acid hydrolysis of the Hf–O bond in the HfO₂ cluster model Hf(OH)₃-OHf(OH)₃ by aqueous H₃O⁺, 1 M etchant, +4 explicit H2O, hydrolytic cleavage / PBE0-D3(BJ)/SMD//B3LYP-D4 (remark: this method missed its lab check; the change with temperature is unreliable; the metal has fewer neighbors than in many solids, so may react far more easily than its film; the metal may hold too few waters; ωB97M-V's barriers on metals are below measured ones; forms with a further bridge, which can be much lower, were left out) / log10 of the Eyring rate per bond in s⁻¹ (80 °C, 1 mol/L of etchant): 5.0 / log10 of the Eyring rate per bond in s⁻¹ (160 °C, 1 mol/L of etchant): 6.4
cleavage of the B–N bond between B(NH₂)₂ and NHB(NH₂)₂ by HF and H₃O⁺ (aq), cluster model of BN, 3 more waters included explicitly, 1 mol dm⁻³ etchant with its components already associated, proceeds associatively / r2SCAN-D4/SMD//B3LYP-D4 (remark: this method missed its lab check; the change with temperature is unreliable; probably overstates the barrier, as another protonated group would leave first) / log10 of the Eyring rate per bond in s⁻¹ (80 °C, 1 mol/L of preassociated etchant): 1.8
aqueous cleavage of the Ga-O bond of Ga(OH)2(H2O)-OIn(OH)2(H2O) (a cluster model of an oxide of In, Ga, Zn or Sn, such as IGZO or ITO) by H2O2 (keeping its O-O bond), microsolvated by 3 extra waters, 1 mol/L etchant, metal binds the entering ligand first / r2SCAN-D4/SMD//B3LYP-D4 (remark: this method missed its lab check; the change with temperature is unreliable; the metal has fewer neighbors than in many solids, so may react far more easily than its film; the metal may hold too few waters; ωB97M-V's barriers on metals are below measured ones; forms with a further bridge, which can be much lower, were left out) / log10 of the Eyring rate per bond in s⁻¹ (80 °C, 1 mol/L of etchant): 7.1
SiH(GeH₃)(OH)-H + HO₂⁻ reaction (Si-H oxidation in water, cluster model of SiGe), with 3 extra water molecules treated explicitly, 1 mol L⁻¹ etchant, oxidation via a multistep mechanism / DLPNO-CCSD(T)/CBS//B3LYP-D4 plus ωB97M-V/SMD solvation (remark: this method missed its lab check; the change with temperature is unreliable) / log10 of the Eyring rate per bond in s⁻¹ (80 °C, 1 mol/L of etchant): 5.2
aqueous cleavage of the Si-O bond of SiF-O at a corner of the cage Si4O6, whose other corners bear H (a cluster model of SiO2) by water (helped by H3PO4), 1 M etchant, 3 more waters treated explicitly, associative channel / r2SCAN-D4/SMD//B3LYP-D4 (remark: this method missed its lab check; the change with temperature is unreliable) / log10 of the Eyring rate per bond in s⁻¹ (80 °C, 1 mol/L of etchant): 6.6 / log10 of the Eyring rate per bond in s⁻¹ (160 °C, 1 mol/L of etchant): 6.0
aqueous oxidation of the Si-H bond of Si-H on the dimer of a nine-atom cage cut from Si(100) and capped with H (a cluster model of silicon) by H2O2 with HF, 3 more explicit waters, c(etchant) = 1 mol/L, etchant preassembled, oxidation in one step / r2SCAN-D4/SMD//B3LYP-D4 (remark: this method missed its lab check; the change with temperature is unreliable) / log10 of the Eyring rate per bond in s⁻¹ (80 °C, 1 mol/L of preassociated etchant): -3.0
the aqueous cleavage of the Ge-H bond of GeH3-H by water (helped by NH3), 3 further explicit waters, etchant at 1 mol/L, direct path with no adduct / PBE0-D3(BJ)/SMD//B3LYP-D4 (remark: this method missed its lab check; the change with temperature is unreliable; ωB97M-V's barriers for Ge and SiGe are far above those from measured etch rates) / log10 of the Eyring rate per bond in s⁻¹ (80 °C, 1 mol/L of etchant): -8.6
the aqueous cleavage of the Si-N bond of Si(NHSiH3)2F-NHSiH3 (a cluster model of silicon nitride) by acid hydrolysis with H3O⁺, 3 further explicit waters, etchant at 1 mol/L, associative path / DLPNO-CCSD(T)/CBS//B3LYP-D4 plus ωB97M-V/SMD solvation (remark: this method missed its lab check; the change with temperature is unreliable; ωB97M-V's Si-N barriers are far below those from measured etch rates) / log10 of the Eyring rate per bond in s⁻¹ (80 °C, 1 mol/L of etchant): 4.5 / log10 of the Eyring rate per bond in s⁻¹ (160 °C, 1 mol/L of etchant): 4.4
the aqueous cleavage of the Si-O bond of Si(OSiH3)(OH)2-OH (a cluster model of SiO2) by HF with HCl, 3 further explicit waters, etchant at 1 mol/L, its parts already together, associative path / LC-ωPBE-D3(BJ)/SMD//B3LYP-D4 (remark: this method missed its lab check; the change with temperature is unreliable) / log10 of the Eyring rate per bond in s⁻¹ (80 °C, 1 mol/L of preassociated etchant): 2.3
the aqueous cleavage of the Si-O bond of Si(OH)3-OZr(OH)3 (a cluster model of a silicate of Zr) by water (helped by H3PO4), 3 further explicit waters, etchant at 1 mol/L, associative path / ωB97M-V/C-PCM//B3LYP-D4 (remark: this method missed its lab check; the change with temperature is unreliable; the metal has fewer neighbors than in many solids, so may react far more easily than its film; the metal may hold too few waters; forms with a further bridge, which can be much lower, were left out) / log10 of the Eyring rate per bond in s⁻¹ (80 °C, 1 mol/L of etchant): 0.0 / log10 of the Eyring rate per bond in s⁻¹ (160 °C, 1 mol/L of etchant): 2.3
the aqueous cleavage of the Mo-O bond of MoO2(OH)-OMoO2OH (a cluster model of MoO3) by HF, no further explicit waters, etchant at 1 mol/L, a path on which the metal first binds the new group / PBE0-D3(BJ)/SMD//B3LYP-D4 (remark: this method missed its lab check; the change with temperature is unreliable; the metal has fewer neighbors than in many solids, so may react far more easily than its film; the metal may hold too few waters; ωB97M-V's barriers on metals are below measured ones; forms with a further bridge, which can be much lower, were left out) / log10 of the Eyring rate per bond in s⁻¹ (80 °C, 1 mol/L of etchant): 5.8
the aqueous cleavage of the Si-F bond of Si(OH)3-F by OH⁻, 4 further explicit waters, etchant at 1 mol/L, associative path / LC-ωPBE-D3(BJ)/SMD//B3LYP-D4 (remark: this method missed its lab check; the change with temperature is unreliable) / log10 of the Eyring rate per bond in s⁻¹ (80 °C, 1 mol/L of etchant): 6.3
splitting of the germanium model compound Ge(OH)₂F-GeH₃ at the Ge-Ge bond by the HF₂⁻ anion in water, 1 M etchant, 3 more waters treated explicitly, associative channel / ωB97M-V/C-PCM//B3LYP-D4 (remark: this method missed its lab check; the change with temperature is unreliable; B3LYP-D4 and ωB97M-V disagree, so the saddle may be misplaced; ωB97M-V's barriers for Ge and SiGe are far above those from measured etch rates) / log10 of the Eyring rate per bond in s⁻¹ (80 °C, 1 mol/L of etchant): -6.8
etch reaction of SiH₂F-SiH₃ with NH₄⁺/F⁻ (silicon cluster model, Si-Si bond breaking, aqueous), 3 more waters included explicitly, 1 mol dm⁻³ etchant with its components already associated, proceeds associatively / r2SCAN-D4/SMD//B3LYP-D4 (remark: this method missed its lab check; the change with temperature is unreliable) / log10 of the Eyring rate per bond in s⁻¹ (80 °C, 1 mol/L of preassociated etchant): 1.8
the aqueous cleavage of the Si-N bond of Si(OPO(OH)2)(OH)2-NHSiH3 (a cluster model of nitride in phosphoric acid) by water (helped by NH3), 3 further explicit waters, etchant at 1 mol/L, associative path / ωB97M-V/C-PCM//B3LYP-D4 (remark: this method missed its lab check; the change with temperature is unreliable; ωB97M-V's Si-N barriers are far below those from measured etch rates) / log10 of the Eyring rate per bond in s⁻¹ (80 °C, 1 mol/L of etchant): 3.5
the aqueous cleavage of the Y-O bond of Y(OH)F(H2O)-OY(OH)2(H2O) (a cluster model of Y2O3) by OH⁻, 3 further explicit waters, etchant at 1 mol/L, hydrolysis / ωB97M-V/C-PCM//B3LYP-D4 (remark: this method missed its lab check; the change with temperature is unreliable; the metal has fewer neighbors than in many solids, so may react far more easily than its film; the metal may hold too few waters; ωB97M-V's barriers on metals are below measured ones; forms with a further bridge, which can be much lower, were left out) / log10 of the Eyring rate per bond in s⁻¹ (80 °C, 1 mol/L of etchant): 8.2
aqueous-phase Si–N bond breaking by HF in silicon nitride modeled by the SiF₃-NHSiH₃ cluster, 1 M etchant, 2 more waters treated explicitly, associative channel / ωB97M-V/C-PCM//B3LYP-D4 (remark: this method missed its lab check; the change with temperature is unreliable; rough, as its top isn't a saddle; ωB97M-V's Si-N barriers are far below those from measured etch rates) / log10 of the Eyring rate per bond in s⁻¹ (80 °C, 1 mol/L of etchant): 5.7
H₂O₂-induced Ge–Si bond oxidation with F⁻ participation in aqueous medium for a cluster mimicking SiGe (GeH(SiH₃)₂-SiH₃), +3 explicit H2O, [preassociated etchant] = 1 M, stepwise oxidation / PBE0-D3(BJ)/SMD//B3LYP-D4 (remark: this method missed its lab check; the change with temperature is unreliable; ωB97M-V's barriers for Ge and SiGe are far above those from measured etch rates) / log10 of the Eyring rate per bond in s⁻¹ (80 °C, 1 mol/L of preassociated etchant): -1.7
the aqueous cleavage of the Si-N bond of Si(OH)3-NHSiH3 (a cluster model of silicon nitride) by acid hydrolysis with H3O⁺, 1 further explicit water, etchant at 1 mol/L, associative path / DLPNO-CCSD(T)/CBS//B3LYP-D4 plus ωB97M-V/SMD solvation (remark: this method missed its lab check; the change with temperature is unreliable; with so few waters the barrier may be far off; ωB97M-V's Si-N barriers are far below those from measured etch rates) / log10 of the Eyring rate per bond in s⁻¹ (80 °C, 1 mol/L of etchant): 7.8 / log10 of the Eyring rate per bond in s⁻¹ (160 °C, 1 mol/L of etchant): 7.4
the aqueous cleavage of the In-As bond of In(OH)2(H2O)-AsH2 (a cluster model of InAs) by acetic acid, 3 further explicit waters, etchant at 1 mol/L, a path on which the metal first binds the new group / PBE0-D3(BJ)/SMD//B3LYP-D4 (remark: this method missed its lab check; the metal has fewer neighbors than in many solids, so may react far more easily than its film; the metal may hold too few waters; ωB97M-V's barriers on metals are below measured ones) / log10 of the Eyring rate per bond in s⁻¹ (25 °C, 1 mol/L of etchant): -3.6
Ge–N bond cleavage in GeF₃-NH₂ (a cluster model of the oxidized germanium nitride surface) by F⁻ in aqueous solution, 1 M etchant, 3 more waters treated explicitly, associative channel / ωB97M-V/C-PCM//B3LYP-D4 (remark: this method missed its lab check; the change with temperature is unreliable) / log10 of the Eyring rate per bond in s⁻¹ (80 °C, 1 mol/L of etchant): 3.1
rupture of the silicon–oxygen bond of the low-k organosilicate model compound Si(CH₃)(OH)₂-OSiH₃ by the F⁻ anion in an aqueous medium, 1 M etchant, 2 more waters treated explicitly, associative channel / PBE0-D3(BJ)/SMD//B3LYP-D4 (remark: this method missed its lab check; the change with temperature is unreliable) / log10 of the Eyring rate per bond in s⁻¹ (80 °C, 1 mol/L of etchant): 3.7
the aqueous cleavage of the Si-H bond of Si(SiH3)2F-H (a cluster model of silicon) by water (helped by NH3), 3 further explicit waters, etchant at 1 mol/L, associative path / r2SCAN-D4/SMD//B3LYP-D4 (remark: this method missed its lab check; the change with temperature is unreliable) / log10 of the Eyring rate per bond in s⁻¹ (80 °C, 1 mol/L of etchant): 6.7
HF₂⁻ attack, with NH₄⁺, on the Si-Si bond of SiHF-Si in water, at an edge site of a ten-atom Si cluster capped with H that models a Si(100) surface, 3 more waters included explicitly, 1 mol dm⁻³ etchant with its components already associated, proceeds associatively / r2SCAN-D4/SMD//B3LYP-D4 (remark: this method missed its lab check; the change with temperature is unreliable) / log10 of the Eyring rate per bond in s⁻¹ (80 °C, 1 mol/L of preassociated etchant): 2.6